HISS run on O vacancy with extra NH, near the a-SiO₂/a-InGaZnO₄ interface, 6.4 Å into the amorphous InGaZnO4 from interface 1 (remark: one site in one model; a metastable level in HSE06; the passivant doesn't stay bonded at the defect; a nearby site is lower; a lower state of another sort isn't counted; includes a wider rearrangement of the stack; an unsure charge correction; the same calculation in HSE06 missed its lab check) finished: transition level above valence band of amorphous InGaZnO4 (+6/+5) = 2.04 eV